We ran r²SCAN+SOC on a neutral vacant S site in Pd3Sb2S2 (I213) (28-atom cell, from the pure elements) (remark: doubtful: it includes the strain energy of another functional's geometry) and found that its formation energy is 0.99 eV.
When a neutral Sn-on-Se antisite (next to 6 Pb) in lead cadmium tin selenide Pb2Cd2SnSe5 (C2/m) (30-atom cell, from the pure elements) is calculated with LDA (remark: doubtful: it includes the strain energy of another functional's geometry), the formation energy is 2.56 eV.
We ran GGA-PBEsol on a neutral Pd-on-Sc antisite (4-fold site) in scandium palladium silicide Sc6PdSi2 (P31m) (27-atom cell, from the pure elements) and found that its formation energy is -1.14 eV.
We ran r²SCAN on a neutral Hg-on-S antisite (next to 2 Hg and 4 Mg) in magnesium mercury sulfide Mg3HgS4 (Cmmm) (32-atom cell, from the pure elements) and found that its formation energy is 3.40 eV.
When a neutral Se-on-S antisite in Hg2Cd2SSe3 (R3m) (32-atom cell, from the pure elements) is calculated with MACE-MPA-0 (machine-learned potential), the formation energy is -0.06 eV.
When a neutral vacant vanadium site (next to 8 V) in intermetallic V8Rh (I4/mmm) (27-atom cell, Rh-rich) is calculated with MACE-MPA-0 (machine-learned potential), the formation energy is 2.72 eV.
We ran MACE-MPA-0 (machine-learned potential) on a neutral vanadium-on-Hf antisite in hafnium titanium vanadium selenide Hf2TiV2Se10 (P-3m1) (45-atom cell, from the pure elements) (remark: doubtful: it includes the strain energy of another functional's geometry) and found that its formation energy is 2.04 eV.
We ran SevenNet-0 (machine-learned potential) on neutral interstitial Zr in hafnium zirconium tantalum sulfide HfZrTaS6 (P312) (27-atom cell, from the pure elements) (remark: doubtful: it includes the strain energy of another functional's geometry) and found that its formation energy is -2.24 eV.
We ran HSE06 on a neutral In interstitial in In2AlAsSb2 (I-4m2) (30-atom cell, from the pure elements) (remark: doubtful: it includes the strain energy of another functional's geometry) and found that its formation energy is 2.46 eV.
We ran r²SCAN on a neutral vacant Rh site in intermetallic Ti5Rh3 (Im-3m) (32-atom cell, Rh-rich) and found that its formation energy is 2.88 eV.
When a neutral vacant S site (next to 1 Cu and 3 Mn) in copper manganese sulfide CuMn5S8 (F-43m) (28-atom cell, from the pure elements) is calculated with HSE06 (remark: doubtful: it includes the strain energy of another functional's geometry), the formation energy is 0.87 eV.
We ran GGA-PBEsol on a neutral Cl interstitial in BaZnCl4 (Pbcn) (24-atom cell, from the pure elements) and found that its formation energy is 0.85 eV.